At the r²SCAN with HSE06 band edges level, N_O in ZnInGaO4 in No. 63 (site 8g at 0.24 0.51 0.25, in the growth that favours it most) shows a defect formation energy with E_F halfway between the VBM and CBM of 2.90 eV.

At the r²SCAN+rVV10 with HSE06 band edges level, K_i in K2GeAs2 in No. 72 (in the growth that favours it most) shows a defect formation energy at the valence band maximum (q = +1) of 0.26 eV and a defect formation energy at the valence band maximum (q = 0) of 1.67 eV.

According to r2SCAN meta-GGA, Cl_C–Mg_Si in 4H-SiC in No. 186 (remark: at or just beyond a band edge in HSE06) has a (+2/+1) defect level above the top of the valence band of -0.19 eV.

At the RPA+ on HSE06's orbitals level, F diffusing interstitially in α-quartz SiO2 (1- charge state) (remark: this method missed its lab check) shows a migration energy barrier in the [0 0 1] direction of 0.28 eV.

At the r2SCAN meta-GGA level, the (101) facet of BiOSe in No. 139 (outermost layer Bi, subsurface O) shows a scalar surface stress ½ Tr f (positive if tensile) of 1.3 N/m.

At the r²SCAN+rVV10 level, Ce2PbAt2 in No. 164 shows a monolayer ionization potential of 4.44 eV, a single-layer electron affinity of 3.83 eV, a vertical distance between the top and bottom atoms of a layer of 7.71 angstrom, a lattice strain on going from bulk to free-standing monolayer of 0.0 %, an interlayer spacing in the crystal of 11.12 angstrom and a shortest interlayer contact of 4.33 angstrom.

At the r2SCAN meta-GGA level, the (311) facet of GdRh2 in No. 227 (outermost layer Rh, subsurface Gd) shows a work function of 3.85 eV.

According to r²SCAN with HSE06 band edges, Al on Ti's site in CaTiSiO5 in C2/c has an emission bandwidth at 300 K for electron capture by a center of charge 0 of 0.84 eV.